Li6PdBr8 (Fm-3m) / r2SCAN+rVV10 / density 4.08 g/cm³ / energy above competing phases 15 meV/atom / cohesive energy 3.19 eV/atom